DFT results

Crystal  System  Method  Remark  ⟨ICOHP⟩ of intact O–Y back bonds, before modification, surface O sites taking up 1 added H [eV]  avg. ICOHP (O–Y back bonds, intact), after modification, surface O bound to 1 added H [eV]
bixbyite-type Y₂O₃(111) with 4.6 HBr per nm² adsorbed on the clean surface  lateral cell area of 1.94 nm²  r2SCAN+rVV10  a rebuilt layer, which a real surface needn't reach; from a provisional projection  -4.42  -2.83